diamond cubic silicon, Au substitutional, charge 0, spin 1/2, about C1 symmetry, nucleus: Si with 4 Si at 2.35 to 2.36 Å, 7.79 Å from the atom with the most spin
functional: DD-PBE0 on HSE06 geometries
remark: not the lowest state that a search found; the ground state is unsure; the isotropic part lacks core polarization
²⁹Si Fermi contact term: -17.4 MHz
anisotropic ²⁹Si hyperfine constant b (A∥ = a + 2b): -4.11 MHz

beta-silicon nitride (P6_3/m, hexagonal), C dopant on a Si site complexed with a C dopant on a N site, charge 0, spin 1/2, on the N site with 3 Si at a mean 1.73 Å, about Cs symmetry, nucleus: Si with 4 N at 1.72 to 1.77 Å, 4.03 Å from the atom with the most spin, mean of 2 alike
functional: DD-PBE0 on HSE06 geometries
remark: the isotropic part lacks core polarization
²⁹Si Fermi contact term: -3.96 MHz
anisotropic ²⁹Si hyperfine constant b (A∥ = a + 2b): -0.65 MHz